Simulation summary

According to DFT (PBEsol), the (010) surface of monoclinic Sr$_5$CaO$_6$ (strontium calcium oxide) (space group C2/m, no. 12) (10.8 Å thick film) has a calculated direct band gap of 1.933 eV.